crystal  space group  system  expt.  theory  remark  result
VLiS$_{3}$  P1, #1  -  -  HSE06  -  V/N 23.0 Å³ per atom
W$_{2}$SO$_{5}$  P4mm, #99  -  -  LDA  doubtful  conduction-band effective mass 0.26 m₀
AlZnSbTe  R3m, #160  uniaxially strained by -1% along [1$\bar{1}$00]  -  LC-ωPBE  -  calculated electronic band gap 6.32 eV
nickel carbide  R$\bar{3}$c, #167  -  -  BEEF-vdW  -  N(E) within ~0.2 eV of E$_{F}$ 0.658 states/eV per atom
CoFe$_{2}$Ge  P4/mmm, #123  +1% equibiaxial strain in (100)  -  BEEF-vdW  -  V/N 12.0 Å³ per atom
Na$_{2}$K$_{2}$SiCN$_{4}$  Cm, #8  -  -  PBEsol  doubtful  m$_{h}$* (harmonic average over directions) 3.382 m₀
Cs$_{2}$SeF$_{2}$Cl$_{4}$  I4/mmm, #139  uniaxially strained by +1.5% along [110]  -  HSE06  without LO-TO splitting  maximum zone-center phonon frequency (no LO-TO splitting) 474 1/cm
SnCdK$_{2}$S$_{4}$  I$\bar{4}$2m, #121  +1% equibiaxial strain in (110)  -  r2SCAN  -  lowest q = 0 optical phonon frequency ν$_{opt}$ (minus sign if imaginary) 65.06 1/cm; mean electronic dielectric constant ε$_{∞}$ 4.460; polarization-averaged long-wavelength refractive index 2.112
Pt3Hg2  P-3m1  -  -  MS0  -  formation energy 0.15 eV/atom
IrCaB  P$\bar{6}$m2, #187  -  -  N12  doubtful  ω$_{p}$ ∥ c 2.779 eV
InB$_{3}$N$_{3}$As  R3m, #160  -  -  PBEsol  -  formation energy -0.06 eV/atom
Al2Ge4O11  P-1  -  -  r²SCAN+D3(BJ)  -  lowest q = 0 optical phonon frequency ν$_{opt}$ (minus sign if imaginary) 67.48 1/cm; mean electronic dielectric constant ε$_{∞}$ 2.760; polarization-averaged long-wavelength refractive index 1.661
VZnCaO$_{4}$  Imma, #74  -  -  HISS  -  maximum local spin moment 0.797 μ_B
Mg$_{4}$STe$_{2}$Se  Pm, #6  -  -  SevenNet-l3i5 (machine-learned potential)  -  V/N 29.5 Å³ per atom
SnZn$_{2}$Zr$_{2}$  Cmmm, #65  -  -  PBEsol  -  calculated electronic band gap 0.00 eV
Sr$_{3}$BN$_{3}$  P4/mmm, #123  -  -  PBEsol  -  incompressibility 73 GPa
GaAl2NP2  P3m1  -  -  TASK  -  m$_{h}$* (harmonic average over directions) 0.337 m₀
SrBa$_{2}$O$_{3}$  P$\bar{3}$m1, #164  -  -  HSE06  -  calculated electronic band gap 3.77 eV
tetragonal germania  -  uniaxially strained by -2% along [001]  unstrained GeO2 (rutile, P42/mnm): band gap = 4.68 eV  HSE06  -  calculated minimum direct band gap 3.931 eV
RuPtCuAl3  I4/mmm  -  -  r2SCAN  -  V/N 13.4 Å³ per atom
Zn$_{5}$SSe$_{4}$  R3m, #160  -  -  PBEsol  doubtful  static dielectric constant ε$_{0}$ 10.1
YbWF6  Fm-3m  -  -  r²SCAN+SOC  -  formation energy -3.06 eV/atom
Pb$_{3}$Ru$_{5}$  Cmmm, #65  -  -  PBEsol  -  V/N 16.7 Å³ per atom
AgLaMg$_{2}$F$_{8}$  I4/mmm, #139  -  -  PBEsol  -  conduction-band effective mass 0.56 m₀
Cd$_{2}$Pb$_{4}$S$_{3}$Se$_{3}$  C2/m, #12  -  -  HSE06  -  calculated electronic band gap 1.15 eV
enargite-type copper thiophosphate  -  -0.8% equibiaxial strain in (001)  -  PBEsol  doubtful  mean electronic dielectric constant ε$_{∞}$ 10.22; polarization-averaged long-wavelength refractive index 3.196
HgZnAu$_{2}$Cs$_{2}$Te$_{4}$  C222, #21  -  -  r²SCAN+D3(BJ)-ATM  -  formation energy -0.62 eV/atom
TaCuAl  Imma  -  -  GAM  -  V/N 14.6 Å³ per atom
RuAl5  P-3m1  -  -  PET-OMat-S (machine-learned potential)  -  V/N 15.8 Å³ per atom
AuLa$_{2}$LiO$_{2}$Te$_{2}$  P$\bar{4}$m2, #115  -  -  r²SCAN0  -  calculated electronic band gap 2.90 eV
LuKSe$_{2}$  P$\bar{3}$m1, #164  +1% equibiaxial strain in (10$\bar{1}$0)  -  r²SCAN+D3(BJ)-ATM+SOC  -  calculated electronic band gap 2.25 eV
Ni$_{2}$VCa$_{2}$  C2/m, #12  -  -  HSE06  -  V/N 20.3 Å³ per atom